Calculated properties

At the r²SCAN+rVV10 level, ScTe2 [Immm] shows an elastic constant (C11) of 94.6 GPa, an elastic constant (C12) of 28.1 GPa, an elastic constant (C13) of 31.9 GPa, an elastic constant (C22) of 140 GPa, an elastic constant (C23) of 23.9 GPa and an elastic constant (C33) of 99.9 GPa. According to DFT-r2SCAN, Cs2Cu3TiF12 [P21/c] has an electron mass (along b) of 6.9 m_e and an electron mass (along c) of 10 m_e. According to DFT-r2SCAN, La₂CoB₁₀ [#55] has an absorption of a small sphere in water (400 to 700 nm) of 12 μm²/μm³ and an absorption of a small sphere in water (700 to 1350 nm) of 6.7 μm²/μm³. At the DFT-r2SCAN level, Mg6Sn2Si [Immm] shows an energy above hull of 11 meV/atom, a cohesive energy of 2.61 eV/atom, a density of 3.14 g/cm³ and a formation energy with spin-orbit coupling of -0.232 eV/atom. According to r²SCAN+rVV10, NiAuBi3 [P21/m] has a calculated band gap with spin-orbit coupling of 0.00 eV. At the DFT-r2SCAN level, Nd₃Pt₄ [#148] shows a mean Bader basin volume (Nd) of 18.2 Å³ and a mean Bader basin volume (Pt) of 25.4 Å³. At the DFT-r2SCAN level, ScMo6S8 [P1] shows a shear modulus of 30.9 GPa, a Young's modulus of 82.5 GPa, a Poisson ratio of 0.34, a density of 5.24 g/cm³, a hydrostatic bulk modulus of 79.9 GPa and a universal anisotropy index of 3.3. At the DFT-HSE06 level, K2Mg2BiSb [P4mm] shows a calculated band gap of 1.52 eV. According to r²SCAN+rVV10, Rb3Li2NpCl9 [P-3m1] has an electron mass (in the ab plane) of 5.5 m_e and an electron mass (along c) of 30 m_e. At the DFT-r2SCAN level, Gd₁₆Ir₄In₄O [#216] shows a bulk modulus of 69 GPa. At the DFT-r2SCAN level, Sc3RhIn3Si2 [P-62m] shows a plasma frequency of 2.81 eV, a rms Fermi velocity of 4.41 ×10⁵ m/s, a resistivity times mean free path of 28.6 ×10⁻¹⁶ Ω m², a lowest plasma frequency of 2.77 eV, a highest plasma frequency of 2.87 eV and a resistivity times mean free path along best axis of 23.9 ×10⁻¹⁶ Ω m². According to r²SCAN+SOC, C₁₁H₇BF₉N₃ [#4] has a valence spin splitting of 0.00 meV and a conduction spin splitting of 0.00 meV. At the DFT-r2SCAN level, Y2Cu3InGa4 [P-4m2] shows a mean interband ε2 from 800 to 2500 nm of 28. According to DFT-r2SCAN, Pm2NpN4 [Pbam] has a volume of 15.0 Å³/atom. At the DFT-r2SCAN level, Ti₂Mn₃Sb₂ [#160] shows a mean Bader basin volume (Ti) of 12.7 Å³, a mean Bader basin volume (Mn) of 14.5 Å³ and a mean Bader basin volume (Sb) of 27.2 Å³. At the DFT-r2SCAN level, InSbO4 [P21/c] shows an energy of formation of -1.71 eV/atom. According to DFT-r2SCAN, WRuRhPt [#47] has a resistivity times mean free path along worst axis of 8.74 ×10⁻¹⁶ Ω m². At the DFT-r2SCAN level, Sc₃MgNi₈ [#160] shows a reflectance (450 nm) of 54 %, a reflectance (550 nm) of 58 %, a reflectance (633 nm) of 66 % and a reflectance (650 nm) of 67 %. According to r²SCAN+U, MnAl₂WO₈ [#65] has a quadrupole coupling size (Al) of 8.17 MHz, a highest NQR line (Al) of 2.38 MHz, a field gradient Vzz (W) of 16.6 ×10²¹ V/m² and a field gradient's asymmetry (W) of 0.39. According to DFT-HSE06, KH [#225] has a calculated least direct gap of 4.50 eV and a calculated band gap with spin-orbit coupling of 4.50 eV. At the DFT-r2SCAN level, Zr2Co6C [Fm-3m] shows an interband ε2 (0.5 eV) of 40, an interband ε2 (0.75 eV) of 30, an interband ε2 (1 eV) of 30, an interband ε2 (1.25 eV) of 29, an interband ε2 (1.5 eV) of 28 and an interband ε2 (2 eV) of 33. At the DFT-r2SCAN level, AgMn(SeO₄)₂ [#2] shows a largest spin moment within a sphere of 3.29 μB. At the r²SCAN+rVV10 level, CsEuMgSe3 [Cmcm] shows an energy of formation of -1.67 eV/atom. At the DFT-r2SCAN level, MgHfPd₂Sb₂ [#122] shows a mean Bader basin volume (Mg) of 6.4 Å³, a mean Bader basin volume (Hf) of 15.1 Å³, a mean Bader basin volume (Pd) of 23.4 Å³ and a mean Bader basin volume (Sb) of 29.0 Å³.